## SrMg(SO4)2 (R-3)
r2SCAN results
elastic stiffness C11: 134 GPa
elastic stiffness C12: 39.6 GPa
elastic stiffness C13: 39.5 GPa
elastic stiffness C33: 83.7 GPa
elastic stiffness C44: 45.1 GPa
elastic stiffness C14: 10.1 GPa

## TaNb3W4 (Pmmm)
r2SCAN results
elastic stiffness C44: 101 GPa
elastic stiffness C55: 60.8 GPa
elastic stiffness C66: 60.5 GPa

## BaCuSbTe3 (P2_1/m)
r²SCAN+rVV10 results
elastic stiffness C46: 1.0 GPa

## MnGeO (P1)
r2SCAN results
elastic stiffness C11: 170 GPa
elastic stiffness C12: 57.0 GPa
elastic stiffness C13: 21.0 GPa
elastic stiffness C22: 133 GPa
elastic stiffness C23: 48.9 GPa
elastic stiffness C33: 81.3 GPa